First-principles data

Formula & Case & Functional & Remark & Quadrupole coupling eQVzz/h of ²⁷Al [MHz] \\
\hline
wurtzite aluminum nitride & (Zr$_{\mathrm{Al}}$–H$_{\mathrm{i}}$) defect complex, charge -1, spin 1/2, about Cs symmetry, nucleus: Al with 4 N at 1.83 to 1.91 Å, 5.31 Å from the atom with the most spin & DD-PBE0 on HSE06 geometries & the sign means little, as η is near 1 & -3.74 \\